Computed values

With DFT-r2SCAN, we obtain for Na₂In₂Te₃ in C2/m a G of 12 GPa and an E of 31 GPa.